Calculated properties

* ScPd₂Mg₂ (space group #164): HSE06 energy of formation -0.7 eV/atom
* HfGeS₂ (space group #166): HISS volume 22 Å³/atom
* NiSc (space group #63): SevenNet-l3i5 (machine-learned potential) shear modulus (Hill average) 14.19 GPa, Young's modulus (Hill average) 40.17 GPa, Poisson's ratio (Hill average) 0.416, longitudinal speed of sound in a polycrystal 4.367 km/s, transverse speed of sound in a polycrystal 1.659 km/s, elastic Debye temperature 219.2 K
* CaAl2Te2Se2 (space group Pnc2): MACE-MPA-0+D3(BJ) (machine-learned potential) shear modulus (Hill average) 17.74 GPa, Young's modulus (Hill average) 44.65 GPa, Poisson's ratio (Hill average) 0.259, longitudinal speed of sound in a polycrystal 3.547 km/s, transverse speed of sound in a polycrystal 2.024 km/s, elastic Debye temperature 221.1 K
* MgZn₂O₃ (space group #139), at 4.5 GPa: PET-MAD-S 1.6 (machine-learned potential) mean lattice thermal conductivity at 300 K 17.47 W/(m K), lattice thermal conductivity across the c axis at 300 K 18.95 W/(m K), mean lattice thermal conductivity at 300 K with a single isotope of each element 17.85 W/(m K)
* AgLaPt (space group #129): HSEsol+SOC density of states within about 0.2 eV of the Fermi level 0.369 states/eV per atom
* MoFeCoSi (space group #216): r2SCAN (remark: without LO-TO splitting) top optical phonon 302 cm-1
* H (hydrogen) (space group #139), at 1 GPa: LDA calculated band gap 6.8 eV; vs experiment: H2 (solid, P63/mmc) at ambient pressure: band gap 15.0 eV (solid molecular hydrogen)